amorphous In-Ga oxide (In:Ga = 1:5), Ga atom (neighbours O at 1.84, 1.84 and 1.86 Å; H at 1.67 and 1.93 Å; nearest metal In at 2.91 Å; 1.61 Å from the defect) at an O vacancy holding two H (charge 0; as two H on metals; the missing O was bonded to 1 In and 2 Ga; nearest metals Ga at 1.6 Å, Ga at 2.1 Å, In at 2.4 Å, Ga at 3.2 Å and Ga at 3.6 Å) | HSE06 ΔSCF on r2SCAN geometries (remark: not checked against measurements; a learned potential made the glass) | ΔEB(Ga 2p) with respect to the pristine-film Ga average -0.46 eV
reduced-density amorphous InGaZnO₄ (ρ = 5.53 g cm⁻³), metal atom (of those within 4 Å) whose 1s level changes most at interstitial H (charge +1) | HSE06 ΔSCF on r2SCAN geometries (remark: not checked against measurements; a learned potential made the glass; without the cell's charged background, about 0.2 eV higher per unit of positive charge; some sites include a lasting rearrangement of the glass) | average Ga 2p chemical shift at 12 gallium sites from the mean gallium binding energy in the defect-free film 0.25 eV | ΔEB(Ga 2p) relative to the Ga average in the defect-free film (minimum of 12 Ga sites) -0.11 eV | ΔBE(Ga 2p) relative to the Ga mean in the defect-free film (max of 12 Ga sites) 0.75 eV | Ga 2p ⟨ΔEb⟩ over the 9 sites with bonds to 4 O (zero at the mean Ga binding energy of the film without defects) 0.31 eV | Ga 2p ⟨ΔEb⟩ over the 3 sites with bonds to 5 O (zero at the mean Ga binding energy of the film without defects) 0.09 eV | average In 3d chemical shift at 12 indium sites from the mean indium binding energy in the defect-free film 0.27 eV
amorphous Ga-Zn mixed oxide with a molar Ga-to-Zn ratio of 2:1, metal atom (of those within 4 Å) whose 1s level changes most at an O vacancy (charge +2) | LAK ΔSCF on r2SCAN geometries (remark: not checked against measurements; a learned potential made the glass; without the cell's charged background, about 0.2 eV higher per unit of positive charge; some sites include a lasting rearrangement of the glass) | average Ga 2p chemical shift at 22 gallium sites from the mean gallium binding energy in the defect-free film 0.58 eV | ΔEB(Ga 2p) relative to the Ga average in the defect-free film (minimum of 22 Ga sites) -0.13 eV | ΔBE(Ga 2p) relative to the Ga mean in the defect-free film (max of 22 Ga sites) 1.11 eV | average Zn 2p chemical shift at 12 zinc sites from the mean zinc binding energy in the defect-free film 0.47 eV | ΔEB(Zn 2p) relative to the Zn average in the defect-free film (minimum of 12 Zn sites) -0.42 eV | ΔBE(Zn 2p) relative to the Zn mean in the defect-free film (max of 12 Zn sites) 1.08 eV
a-In–Ga–Zn–O with cation ratio In:Ga:Zn = 1:3:2, Ga atom (with a share of the trapped electrons; neighbours O at 1.90, 1.91 and 1.96 Å; nearest metal Zn at 2.43 Å; 1.75 Å from the defect) at an O vacancy with one H 3.9 Å away (charge -1; as H on metal; the missing O was bonded to 2 Ga and 1 Zn; the metals nearest to the vacant site are Zn at 1.2 Å, Ga at 1.8 Å, Ga at 2.2 Å, Zn at 3.1 Å and Zn at 3.6 Å) | LAK ΔSCF on r2SCAN geometries (remark: not checked against measurements; a learned potential made the glass; metals trap two of the electrons, and in HSE06 such forms are almost never as stable as charge +1; includes a lasting rearrangement of the glass; without the cell's charged background, about 0.2 eV higher per unit of positive charge) | ΔEB(Ga 2p) with respect to the pristine-film Ga average -0.45 eV
zinc-blende GaP (F-43m), In on Ga's site, charge 0, atom: Ga with 4 P at 2.35 to 2.36 Å, 3.9 Å from the defect | PBEsol ΔSCF on r2SCAN geometries (remark: such values missed their lab check, which had only other elements; one k-point can split like atoms by about 0.3 eV) | ΔBE(Ga 2p) vs. defect-free bulk 0.00 eV
amorphous Ga-Zn mixed oxide with a molar Ga-to-Zn ratio of 5:1, Ga atom (neighbours O at 1.85, 1.88 and 1.89 Å; H at 1.56 Å; nearest metal Ga at 2.92 Å; 1.56 Å from the defect) at interstitial H (charge -1; as H on metal; nearest metals Ga at 1.6 Å, Ga at 2.6 Å, Ga at 2.7 Å, Ga at 2.8 Å and Zn at 2.9 Å) | r2SCAN ΔSCF (remark: not checked against measurements; a learned potential made the glass; usually not the lowest form at this charge; without the cell's charged background, about 0.2 eV higher per unit of positive charge) | ΔEB(Ga 2p) with respect to the pristine-film Ga average 0.17 eV
amorphous Ga₂O₃, Ga atom (with a share of the trapped electrons; neighbours O at 2.11, 2.17 and 2.18 Å; nearest metal Ga at 3.08 Å; 3.15 Å from the defect) at interstitial H (charge -1; as a hydroxyl; nearest metals Ga at 2.5 Å, Ga at 2.6 Å, Ga at 2.9 Å, Ga at 3.2 Å and Ga at 3.2 Å) | HSE06 ΔSCF on r2SCAN geometries (remark: not checked against measurements; a learned potential made the glass; it may ionize in a larger cell; metals trap two of the electrons; without the cell's charged background, about 0.2 eV higher per unit of positive charge) | ΔEB(Ga 2p) with respect to the pristine-film Ga average -1.89 eV